First-principles data

[r²SCAN+rVV10] bare (010) surface of NiSi (space group Pnma, b < a and b < c), surface Si atom (bonded to 6 Ni and Si; 1.7 Å below the surface's top heavy atom; one of 8 alike) (remark: the thin slab distorts; the surface is metastable, as it has a lower form): shortest bond length Si-Ni = 2.19 Å, longest bond length Si-Ni = 2.35 Å, bond length Si-Si = 2.57 Å